formula  system  functional  remark  net p spin on the atom (in its PAW sphere) [electrons]
hafnon (hafnium orthosilicate)  N substituting for O, charge +3, spin 1, about C1 symmetry, nucleus: O with 1 N at 1.29 Å, 1 Si at 1.77 Å and 1 Hf at 2.68 Å, 1.29 Å from the atom with the most spin  HSE06 hybrid DFT  this charge is never the stable one; a lower, rearranged state exists  0.217